HSEsol run on low quartz (silicon dioxide), Au_Si defect, charge-state-specific ground-state geometry (remark: not checked against measurements) finished: (−/0) acceptor level above the valence band = 2.16 eV
PBEsol on r2SCAN geometries run on an extra Mo atom in amorphous Y2O3, mean over cells' lowest sites (remark: not checked against measurements; a learned potential made the glass; this method may prefer other sites; an electronic state is unsure) finished: (+/2+) double donor level above the valence band = 2.77 eV
r2SCAN+rVV10 with HSE06 band edges run on GaAlSb2 [P-4m2], interstitial Si, an ordered alloy (remark: a lower state may be missing; spin-orbit coupling matters here, and is left out) finished: (0/2+) transition level above the valence band = 0.65 eV, (0/2+) transition level below the conduction band = 0.44 eV, (−/0) acceptor level above the valence band = 0.96 eV, (−/0) acceptor level below the conduction band = 0.13 eV
DD-r2SCAN run on HfZrO4 [Pc], Ta on Hf's site next to interstitial H, net spin 1 μB at charge +1 and 0 μB at charge 0, in a metastable form at charge +1 (remark: one charge is never the lowest (negative U)) finished: (0/+) donor level above the valence band = 3.43 eV, (0/+) donor level below the conduction band = 2.90 eV